First-principles data

When tetragonal Al2NiS4 (P4122, no. 91) is calculated with r2SCAN meta-GGA, the shortest Al–S bond length is 2.27 Å and the shortest Ni–S bond length is 2.39 Å. We ran r2SCAN meta-GGA on orthorhombic AlYb2Ge3 (Pnma, no. 62) and found that its minimum Ge–Ge interatomic distance is 2.49 Å, its shortest Al–Ge bond length is 2.55 Å and its shortest Yb–Ge bond length is 2.99 Å. When Sr2LaMg9 (R-3m) is calculated with r2SCAN meta-GGA, the minimum Mg–Mg interatomic distance is 3.05 Å, the shortest La–Mg bond length is 3.62 Å and the shortest Sr–Mg bond length is 3.64 Å. When monoclinic La6As3PS2 (C2/m, no. 12) is calculated with r2SCAN+rVV10, the shortest La–P bond length is 2.99 Å, the shortest La–As bond length is 3.02 Å and the shortest La–S bond length is 3.02 Å. When orthorhombic ZnAu4Ag2 (Cmmm, no. 65) is calculated with r2SCAN meta-GGA, the shortest Au–Zn bond length is 2.72 Å, the minimum Ag–Ag interatomic distance is 2.80 Å and the minimum Au–Au interatomic distance is 2.87 Å. When HfTiPd2Cu2Al2 (P-4m2) is calculated with r2SCAN meta-GGA, the shortest Cu–Al bond length is 2.63 Å, the shortest Ti–Cu bond length is 2.63 Å, the shortest Pd–Al bond length is 2.64 Å, the shortest Ti–Pd bond length is 2.64 Å and the shortest Hf–Pd bond length is 2.72 Å. We ran r2SCAN+U on Mg4FeO5 (P-1) and found that its shortest Fe–O bond length is 2.09 Å and its shortest Mg–O bond length is 2.09 Å. When triclinic C5H6AuCl2N11 (P-1, no. 2) is calculated with r2SCAN+rVV10, the shortest C–H bond length is 1.08 Å, the minimum N–N interatomic distance is 1.14 Å, the shortest C–N bond length is 1.35 Å, the minimum C–C interatomic distance is 1.36 Å, the shortest C–Cl bond length is 1.68 Å and the shortest Au–C bond length is 2.01 Å. When monoclinic Pd2Sr2Ba3 (C2/m, no. 12) is calculated with r2SCAN meta-GGA, the shortest Sr–Pd bond length is 3.09 Å and the shortest Ba–Pd bond length is 3.20 Å. When tetragonal Al2Ru2CaB (P4/mmm, no. 123) is calculated with r2SCAN meta-GGA, the shortest Ru–B bond length is 2.10 Å, the shortest Ru–Al bond length is 2.52 Å and the shortest Ca–B bond length is 2.76 Å. We ran r2SCAN+U on rhombohedral Cr3GaNa4O8 (R-3m, no. 166) and found that its shortest Ga–O bond length is 2.01 Å, its shortest Cr–O bond length is 2.02 Å and its shortest Na–O bond length is 2.35 Å. When orthorhombic Al3Ca2Ge (Pmm2, no. 25) is calculated with r2SCAN meta-GGA, the shortest Al–Ge bond length is 2.47 Å, the minimum Al–Al interatomic distance is 2.50 Å, the shortest Ca–Al bond length is 3.32 Å and the shortest Ca–Ge bond length is 3.33 Å.